Computed values

| Compound | Space group | Case | Method | Result |
|---|---|---|---|---|
| Si: silicon with 1 B and 2 O added, and 2 Si removed, in charge state −1, structure 8866b2 | - | - | PBEsol | energy from the start -0.25 eV |
| Li2ZnCl4 | Cmmm | - | evGW0 | theoretical band gap 7.59 eV |
| (111)-oriented Ni2ZrAl surface | Fm-3m | without spin polarization | r2SCAN meta-GGA | surface energy 2.09 J/m2 |
| CH2-bridged silicon dimer with H3C (left) and H (right) terminations at +1.5% strain | - | - | DFT (PBE) | strain and crowding energy 0.41 eV per dimer; ionisation energy 3.77 eV |